r2SCAN+rVV10 run on bare (111) face of iridium, butanethiol adsorbed, 1.02 nm² cell finished: nearest-neighbor distance from the molecule's S to surface Ir = 2.31 Å, net Bader charge on the adsorbed molecule = 0.23 e